Computed values

formation of CH₂OH* and H* from CH₃OH* on the Ir(211) slab with Cp preadsorbed at a surface density of 1.6 nm⁻², 1.82 nm² cell; rev-vdW-DF2 (remark: this method missed its lab check on clean surfaces' barriers; the clean surface's cell may differ in width); ETS(covered) − ETS(clean), both relative to the gas phase 0.15 eV
Rh(acac)3* → Rh(acac)2* + acac* step on rhodium (211) bearing 5.6 adsorbed NH per nm², 1.78 nm² cell, acac: acetylacetonate; RPBE//rev-vdW-DF2 (remark: DFT didn't follow the whole path; it binds differently on the clean surface; the clean surface's value is doubtful); ETS(covered) − ETS(clean), both relative to the gas phase 0.94 eV
N₂H₄(a) → NH₂NH(a) + H(a) on Ru(0001) precovered with 1.3 2,3-dimethylbutadiene/nm², 1.59 nm² cell, dmbd: 2,3-dimethylbutadiene; RPBE//rev-vdW-DF2 (remark: the clean surface's cell may differ in width); ETS(covered) − ETS(clean), both relative to the gas phase 0.31 eV
splitting of surface-bound SiH₂I₂ into adsorbed SiHI₂ and one hydrogen adatom on the silicon-terminated (110) face of Mo₃Si precovered with 5.9 iodine atoms per square nanometer, 1.35 nm² cell; RPBE//rev-vdW-DF2 (remark: the layer rearranges into a higher form than its reference, and a lower one may exist; it binds differently on the clean surface); ETS(covered) − ETS(clean), both relative to the gas phase 3.10 eV
reaction NiCp(NO)* → Ni(NO)* + (Cp)* on Si-terminated NiSi2(111) precovered with 15.6 Ni per nm², 1.15 nm² cell; rev-vdW-DF2 (remark: this method missed its lab check on clean surfaces' barriers; the surface itself rearranges; the clean surface was searched harder than the layer; it binds differently on the clean surface); ETS(covered) − ETS(clean), both relative to the gas phase -0.73 eV
MoOCl₃* + Si* → MoOCl₂* + SiCl* on Mo(110) (10.7 Si/nm² precoverage), 1.12 nm² cell; RPBE//rev-vdW-DF2 (remark: the surface itself rearranges); ETS(covered) − ETS(clean), both relative to the gas phase 1.85 eV
reaction Si2Cl6* → 2 SiCl3* on Si-terminated tetragonal MoSi2(112) precovered with 2.4 (CH3)3CN per nm², 1.65 nm² cell; RPBE//rev-vdW-DF2 (remark: the clean surface's value is doubtful; only an estimate, as no saddle converged; the clean surface's cell may differ in width; it binds differently on the clean surface); ETS(covered) − ETS(clean), both relative to the gas phase 1.34 eV
Cl loss from adsorbed SiH₂Cl₂ to give SiH₂Cl* and Cl* on the Ni/Si termination of NiSi(111) after preadsorption of 1.7 CH₂CHCH₂/nm², 1.16 nm² cell; optB88-vdW//rev-vdW-DF2 (remark: the same calculation in rev-vdW-DF2 missed its lab check on clean surfaces' barriers; the saddle is mainly another motion than the bond's breaking; the clean surface's value is doubtful); ETS(covered) − ETS(clean), both relative to the gas phase -0.28 eV
reaction Ti(C6H6)2* → Ti(cyclo[CCHCHCHCHCH])(C6H6)* + H* on Si-terminated C54-TiSi2(111) precovered with 1.7 C6H6 per nm², 1.82 nm² cell; optB88-vdW//rev-vdW-DF2 (remark: the same calculation in rev-vdW-DF2 missed its lab check on clean surfaces' barriers; the barrier may be too low, as DFT didn't follow the whole path; it binds differently on the clean surface); ETS(covered) − ETS(clean), both relative to the gas phase -0.34 eV
the reaction Pt(CH3)2(CO)2* → Pt(CH2)(CH3)(CO)2* + H* on Si-terminated PtSi(011) (axes b < a < c) precovered with 5.7 Cl per nm², 1.58 nm² cell; rev-vdW-DF2 (remark: this method missed its lab check on clean surfaces' barriers; the surface itself rearranges; it binds differently on the clean surface); ETS(covered) − ETS(clean), both relative to the gas phase 1.95 eV